Computed values

Compound	Space group	Functional	Mean atomic volume [Å³ per atom]
Ba2BC2N2(CN)	R3m	r2SCAN	19.3
tetragonal rubidium iron arsenide RbFeAs	P4/nmm, no. 129	r2SCAN+rVV10	24.2